{"formula": "hexagonal BN", "case": "B-site Si, at the measured lattice, charge 0, spin 1/2, about C3v symmetry, nucleus: B with 3 N at 1.44 to 1.45 Å, 4.4 Å from the atom with the most spin, mean of 3 alike", "xc": "DD-PBE0 on HSE06 geometries", "isotropic ¹¹B hyperfine coupling constant [MHz]": 0.15, "¹¹B anisotropic hyperfine constant b (A∥ = a + 2b) [MHz]": 0.22, "e²qQ/h for ¹¹B [MHz]": 3.73, "Voronoi atomic spin population ρ [electrons]": 0.001}